Calculated properties

hydroxylated monoclinic ZrO2(-111), with 2.3 terminal OH, 2.3 bridging OH and 2.3 H2O per nm², reaction O-H* + HfCl4 → O-HfCl3* + HCl (first ligand exchange), periodic cell with a 1.33 nm² cross section
functional: RPBE//r2SCAN+rVV10
remark: r2SCAN+rVV10 missed its lab check on barriers; a higher saddle may lie on the way; a lower path may exist; other bonds change too
transition-state energy above the adsorbed reactants: 0.80 eV

O⁻ production by DEA to gas-phase MoO(NH2)2 with Mo(NH2)2 as the neutral fragment
functional: PBE0-D3(BJ)//ωB97X-D3(BJ)
remark: not checked against measurements; a ground state's spin is unsure
reaction threshold energy from thermochemistry at 0 K: 4.85 eV